DFT results

Formula, Space group, Case, Method, Bader charge on Ge [e], "Ge site moment, m(Ge) [μB]", Relaxation volume [Å³], Shortest germanium-carbon distance [Å]
ZrC, Fm-3m, Ge on Zr's site, r2SCAN, 1.29, 0, -2.8, 2.15